DFT results

CrO6WY [Pna21]
functional: r²SCAN+U
r.m.s. amplitude of vibration of yttrium parallel to the a axis at 298 K: 0.069 Å
rms vibrational amplitude of Y in the b direction at 298 K: 0.059 Å
rms vibrational amplitude of yttrium in the c direction at 298 K: 0.059 Å
r.m.s. amplitude of vibration of chromium parallel to the a axis at 298 K: 0.054 Å
rms vibrational amplitude of Cr in the b direction at 298 K: 0.056 Å
rms vibrational amplitude of chromium in the c direction at 298 K: 0.054 Å

O3-NaRhO2 [R-3m]
functional: r²SCAN
rms vibrational amplitude of sodium in the c direction at 298 K: 0.088 Å
root mean square atomic displacement (Na, ⊥ c, 298 K): 0.091 Å
rms vibrational amplitude of rhodium in the c direction at 298 K: 0.062 Å
root mean square atomic displacement (Rh, ⊥ c, 298 K): 0.048 Å
rms vibrational amplitude of oxygen in the c direction at 298 K: 0.073 Å
root mean square atomic displacement (O, ⊥ c, 298 K): 0.066 Å

molybdenum sesquioxide [R-3c]
functional: r²SCAN+U
rms vibrational amplitude of molybdenum in the c direction at 298 K: 0.058 Å
root mean square atomic displacement (Mo, ⊥ c, 298 K): 0.059 Å
rms vibrational amplitude of oxygen in the c direction at 298 K: 0.075 Å
root mean square atomic displacement (O, ⊥ c, 298 K): 0.072 Å

BaO5Tb2Zn [Pnma]
functional: r²SCAN
r.m.s. amplitude of vibration of barium parallel to the a axis at 298 K: 0.086 Å
rms vibrational amplitude of Ba in the b direction at 298 K: 0.083 Å
rms vibrational amplitude of barium in the c direction at 298 K: 0.094 Å
r.m.s. amplitude of vibration of terbium parallel to the a axis at 298 K: 0.060 Å
rms vibrational amplitude of Tb in the b direction at 298 K: 0.063 Å
rms vibrational amplitude of terbium in the c direction at 298 K: 0.062 Å

FeMgO4Rh [P4122]
functional: r²SCAN+U
rms vibrational amplitude of magnesium in the c direction at 298 K: 0.071 Å
root mean square atomic displacement (Mg, ⊥ c, 298 K): 0.070 Å
rms vibrational amplitude of iron in the c direction at 298 K: 0.062 Å
root mean square atomic displacement (Fe, ⊥ c, 298 K): 0.063 Å
rms vibrational amplitude of rhodium in the c direction at 298 K: 0.052 Å
root mean square atomic displacement (Rh, ⊥ c, 298 K): 0.053 Å

Na2Cd(SeO4)2·2H2O [P21/c]
functional: r²SCAN
r.m.s. amplitude of vibration of sodium parallel to the a axis at 298 K: 0.142 Å
rms vibrational amplitude of Na in the b direction at 298 K: 0.158 Å
rms vibrational amplitude of sodium in the c direction at 298 K: 0.173 Å
r.m.s. amplitude of vibration of cadmium parallel to the a axis at 298 K: 0.111 Å
rms vibrational amplitude of Cd in the b direction at 298 K: 0.124 Å
rms vibrational amplitude of cadmium in the c direction at 298 K: 0.114 Å

AlCu2GaSe4 [I-4]
functional: r²SCAN
rms vibrational amplitude of copper in the c direction at 298 K: 0.127 Å
root mean square atomic displacement (Cu, ⊥ c, 298 K): 0.127 Å
rms vibrational amplitude of gallium in the c direction at 298 K: 0.096 Å
root mean square atomic displacement (Ga, ⊥ c, 298 K): 0.098 Å
rms vibrational amplitude of aluminum in the c direction at 298 K: 0.094 Å
root mean square atomic displacement (Al, ⊥ c, 298 K): 0.097 Å

Mg2SSe [P3m1]
functional: r²SCAN
rms vibrational amplitude of magnesium in the c direction at 298 K: 0.123 Å
root mean square atomic displacement (Mg, ⊥ c, 298 K): 0.115 Å
rms vibrational amplitude of selenium in the c direction at 298 K: 0.115 Å
root mean square atomic displacement (Se, ⊥ c, 298 K): 0.109 Å
rms vibrational amplitude of sulfur in the c direction at 298 K: 0.112 Å
root mean square atomic displacement (S, ⊥ c, 298 K): 0.105 Å

rubidium dysprosium double sulfate [Pnna]
functional: r²SCAN
r.m.s. amplitude of vibration of rubidium parallel to the a axis at 298 K: 0.138 Å
rms vibrational amplitude of Rb in the b direction at 298 K: 0.121 Å
rms vibrational amplitude of rubidium in the c direction at 298 K: 0.140 Å
r.m.s. amplitude of vibration of dysprosium parallel to the a axis at 298 K: 0.086 Å
rms vibrational amplitude of Dy in the b direction at 298 K: 0.096 Å
rms vibrational amplitude of dysprosium in the c direction at 298 K: 0.074 Å

Ag2AlFeO4 [P-3m1]
functional: r²SCAN+U
rms vibrational amplitude of oxygen in the c direction at 298 K: 0.069 Å
root mean square atomic displacement (O, ⊥ c, 298 K): 0.074 Å

La2OTe2 [Ibam]
functional: r²SCAN+rVV10
r.m.s. amplitude of vibration of lanthanum parallel to the a axis at 298 K: 0.105 Å
rms vibrational amplitude of La in the b direction at 298 K: 0.095 Å
rms vibrational amplitude of lanthanum in the c direction at 298 K: 0.085 Å
r.m.s. amplitude of vibration of oxygen parallel to the a axis at 298 K: 0.105 Å
rms vibrational amplitude of O in the b direction at 298 K: 0.110 Å
rms vibrational amplitude of oxygen in the c direction at 298 K: 0.090 Å

stannite copper zinc tin selenide
functional: r²SCAN
rms vibrational amplitude of selenium in the c direction at 298 K: 0.099 Å
root mean square atomic displacement (Se, ⊥ c, 298 K): 0.102 Å

C2CsO6Pr [P-1]
functional: r²SCAN
r.m.s. amplitude of vibration of carbon parallel to the a axis at 298 K: 0.102 Å
rms vibrational amplitude of C in the b direction at 298 K: 0.107 Å
rms vibrational amplitude of carbon in the c direction at 298 K: 0.098 Å
r.m.s. amplitude of vibration of oxygen parallel to the a axis at 298 K: 0.129 Å
rms vibrational amplitude of O in the b direction at 298 K: 0.135 Å
rms vibrational amplitude of oxygen in the c direction at 298 K: 0.118 Å

CaPd2Si2 [I4/mmm]
functional: r²SCAN
rms vibrational amplitude of calcium in the c direction at 298 K: 0.087 Å
root mean square atomic displacement (Ca, ⊥ c, 298 K): 0.088 Å
rms vibrational amplitude of palladium in the c direction at 298 K: 0.082 Å
root mean square atomic displacement (Pd, ⊥ c, 298 K): 0.082 Å
rms vibrational amplitude of silicon in the c direction at 298 K: 0.080 Å
root mean square atomic displacement (Si, ⊥ c, 298 K): 0.081 Å

β-dirubidium oxalate
functional: r²SCAN
r.m.s. amplitude of vibration of oxygen parallel to the a axis at 298 K: 0.131 Å
rms vibrational amplitude of O in the b direction at 298 K: 0.133 Å
rms vibrational amplitude of oxygen in the c direction at 298 K: 0.196 Å

LaRu2Al2B [P4/mmm]
functional: r²SCAN
rms vibrational amplitude of boron in the c direction at 298 K: 0.090 Å
root mean square atomic displacement (B, ⊥ c, 298 K): 0.065 Å